{"compound": "AgCd3", "space_group": "P63/mmc", "system": "start: r²SCAN", "method": "G0W0@r2SCAN", "hot-electron lifetime at 2 eV (G0W0) [fs]": 22.6, "single-shot GW inelastic MFP of excited electrons at 2 eV [nm]": 30.0, "G0W0 quasiparticle lifetime of holes 2 eV below the Fermi level [fs]": 12.7, "hot-hole inelastic mean free path λh at 2 eV from one-shot GW [nm]": 17.1, "single-shot GW inelastic MFP of excited electrons at 5 eV [nm]": 5.3}
{"compound": "Ag3Al3Zn5", "space_group": "P3m1", "system": "start: r²SCAN", "method": "G0W0@r2SCAN", "hot-electron lifetime at 2 eV (G0W0) [fs]": 17.9, "single-shot GW inelastic MFP of excited electrons at 2 eV [nm]": 15.8, "G0W0 quasiparticle lifetime of holes 2 eV below the Fermi level [fs]": 11.3, "hot-hole inelastic mean free path λh at 2 eV from one-shot GW [nm]": 11.3, "single-shot GW inelastic MFP of excited electrons at 5 eV [nm]": 4.4}
{"compound": "yttrium tritelluride (YTe3)", "space_group": "Cmcm", "method": "G0W0@r2SCAN", "hot-electron lifetime at 2 eV (G0W0) [fs]": 17.2, "single-shot GW inelastic MFP of excited electrons at 2 eV [nm]": 11.1, "single-shot GW inelastic MFP of excited electrons at 5 eV [nm]": 2.1, "G0W0 quasiparticle lifetime of holes 2 eV below the Fermi level [fs]": 7.6, "hot-hole inelastic mean free path λh at 2 eV from one-shot GW [nm]": 3.2}
{"compound": "Se4Y3", "space_group": "C2/m", "system": "start: r²SCAN", "method": "G0W0@r2SCAN", "hot-electron lifetime at 2 eV (G0W0) [fs]": 3.2, "single-shot GW inelastic MFP of excited electrons at 2 eV [nm]": 1.2, "single-shot GW inelastic MFP of excited electrons at 5 eV [nm]": 0.7}